First-principles data

| compound | space group | system | method | remark | result |
|---|---|---|---|---|---|
| marcasite-type OsTe₂ | - | vacant Os site (VOs), in the growth environment that most promotes this defect | r²SCAN with HSE06 band edges | further charges may be stable | formation energy with Fermi level in mid gap 1.07 eV |
| CsHoCdTe₃ | Cmcm, No. 63 | vacant Te site (VTe), crystallographic site 8f, atomic coordinates (0, 0.38, 0.54) | hybrid DFT (HSE06) | further charges may be stable; 4f levels left out | transition level above valence band (+2/0) 0.69 eV; transition level below conduction band (+2/0) 1.50 eV |
| TaO₂(100) slab | P2₁/c, No. 14 | terminated by O over Ta | DFT (r2SCAN) | - | surface energy 1.41 J/m2 |
| TiVP(210) slab | Pnma, No. 62 | terminated by P over Ti | DFT (r2SCAN) | - | work function 4.20 eV |